{"formula": "NaHg2GaSe3S", "sg": "Cm", "xc": "DFT-PBEsol", "computed band gap [eV]": 0.36}